Calculations on an O atom (bonded to 4 In; 2.73 Å from the defect) at interstitial H (charge -1; as H on metal; nearest metals In at 1.9 Å, In at 1.9 Å, In at 3.1 Å, In at 3.3 Å and Zn at 3.4 Å) in amorphous In-Zn oxide (In:Zn = 5:1) with r²SCAN (remark: not checked against measurements; a learned potential made the glass; usually not the lowest form at this charge; without the cell's charged background, about 0.2 eV higher per unit of positive charge; with the core hole its sign may differ) yield an initial-state O 1s binding-energy shift (relative to its element's mean in the defect-free film) of 0.09 eV and an initial-state O 1s binding-energy shift (relative to the same atom without the defect) of -0.17 eV. Calculations on an O atom (bonded to 3 Ga; 2.42 Å from the defect) at interstitial H (charge +1; as a hydroxyl; nearest metals Ga at 2.4 Å, In at 2.6 Å, Ga at 2.7 Å, In at 2.7 Å and Ga at 2.8 Å) in amorphous oxide of In and Ga in the atomic ratio 2:1 with r²SCAN (remark: not checked against measurements; a learned potential made the glass; without the cell's charged background, about 0.2 eV higher per unit of positive charge; with the core hole its sign may differ) yield an initial-state O 1s binding-energy shift (relative to its element's mean in the defect-free film) of -0.44 eV and an initial-state O 1s binding-energy shift (relative to the same atom without the defect) of 0.04 eV. Calculations on an O atom (bonded to 2 Ga and 1 Zn; 3.50 Å from the defect) at an O vacancy with one H 2.2 Å away (charge -1; as H on metal; the missing O was bonded to 1 Ga and 3 Zn; the metals nearest to the vacant site are Zn at 1.5 Å, Zn at 1.9 Å, Zn at 2.1 Å, Ga at 2.3 Å and Ga at 3.4 Å) in amorphous oxide of Ga and Zn in the atomic ratio 1:1 with r²SCAN (remark: not checked against measurements; a learned potential made the glass; the structure isn't a minimum in HSE06; metals trap two of the electrons; without the cell's charged background, about 0.2 eV higher per unit of positive charge; with the core hole its sign may differ) yield an initial-state O 1s binding-energy shift (relative to its element's mean in the defect-free film) of -0.03 eV and an initial-state O 1s binding-energy shift (relative to the same atom without the defect) of 0.07 eV. Calculations on an O atom (bonded to 2 In and 1 Zn; to 2 In and 2 Zn without the defect; 3.93 Å from the defect) at an O vacancy (charge 0; the missing O was bonded to 2 In and 1 Zn; nearest metals Zn at 1.6 Å, In at 1.7 Å, In at 1.8 Å, In at 3.3 Å and Zn at 3.6 Å) in amorphous In-Zn oxide (In:Zn = 1:2) with r²SCAN (remark: not checked against measurements; a learned potential made the glass; with the core hole its sign may differ) yield an initial-state O 1s binding-energy shift (relative to its element's mean in the defect-free film) of 0.06 eV and an initial-state O 1s binding-energy shift (relative to the same atom without the defect) of -0.04 eV. With r²SCAN, we obtain for an O atom (bonded to 1 Ga and 2 Zn; 2.90 Å from the defect) at two interstitial H from a split H2 (charge 0; as one H on metal and a hydroxyl; the metals nearest to either H are Zn at 1.6 Å, Ga at 2.4 Å, Zn at 2.5 Å, Ga at 2.6 Å and Zn at 2.7 Å) in low-density amorphous InGaZnO4 (5.53 g/cm³) (remark: not checked against measurements; a learned potential made the glass; with the core hole its sign may differ) an initial-state O 1s binding-energy shift (relative to its element's mean in the defect-free film) of -0.84 eV and an initial-state O 1s binding-energy shift (relative to the same atom without the defect) of -0.03 eV. Calculations on an O atom (bonded to 3 In; to 4 In without the defect; 2.73 Å from the defect) at an O vacancy (charge +2; the missing O was bonded to 3 In and 1 Zn; nearest metals Zn at 2.1 Å, In at 2.4 Å, In at 2.5 Å, In at 3.0 Å and Zn at 3.7 Å) in amorphous oxide of In and Zn in the atomic ratio 2:1 with r²SCAN (remark: not checked against measurements; a learned potential made the glass; includes a lasting rearrangement of the glass; without the cell's charged background, about 0.2 eV higher per unit of positive charge; with the core hole its sign may differ) yield an initial-state O 1s binding-energy shift (relative to its element's mean in the defect-free film) of -0.09 eV and an initial-state O 1s binding-energy shift (relative to the same atom without the defect) of -0.25 eV. Calculations on an O atom (bonded to 1 Ga and 3 Zn; 3.96 Å from the defect) at an O vacancy with one H 3.8 Å away (charge -1; as H on metal; the missing O was bonded to 1 In, 1 Ga and 2 Zn; the metals nearest to the vacant site are Zn at 1.6 Å, In at 1.6 Å, Zn at 2.1 Å, Zn at 2.4 Å and Ga at 2.9 Å) in amorphous indium gallium zinc oxide with an atomic ratio of In:Ga:Zn = 1:1:4 with r²SCAN (remark: not checked against measurements; a learned potential made the glass; it may ionize in a larger cell; metals trap two of the electrons, and in HSE06 such forms are almost never as stable as charge +1; without the cell's charged background, about 0.2 eV higher per unit of positive charge; with the core hole its sign may differ) yield an initial-state O 1s binding-energy shift (relative to its element's mean in the defect-free film) of 0.67 eV and an initial-state O 1s binding-energy shift (relative to the same atom without the defect) of 0.00 eV. Calculations on an O atom (bonded to 3 In and 1 Ga; 3.65 Å from the defect) at an O vacancy (charge 0; the missing O was bonded to 2 In and 2 Zn; nearest metals Zn at 1.5 Å, In at 1.9 Å, In at 2.3 Å, Zn at 2.3 Å and Zn at 3.5 Å) in amorphous In-Ga-Zn oxide (In:Ga:Zn = 3:1:1) with r²SCAN (remark: not checked against measurements; a learned potential made the glass; it may ionize in a larger cell; with the core hole its sign may differ) yield an initial-state O 1s binding-energy shift (relative to its element's mean in the defect-free film) of 0.34 eV and an initial-state O 1s binding-energy shift (relative to the same atom without the defect) of -0.18 eV.